Computed values

amorphous InGaZnO$_4$ with a low mass density of 5.53 g cm⁻³, O atom (bonded to 2 In and 1 Zn; 3.65 Å from the defect) at an O vacancy holding two H (charge 0; as two H on metals; the missing O was bonded to 1 In, 1 Ga and 1 Zn; nearest metals Zn at 2.6 Å, In at 2.6 Å, Ga at 2.7 Å, Zn at 2.9 Å and Zn at 3.2 Å) by r²SCAN (remark: such values missed their lab check; a learned potential made the glass) → quadrupole coupling C_Q of ¹⁷O 1.53 MHz, field-gradient asymmetry η 0.63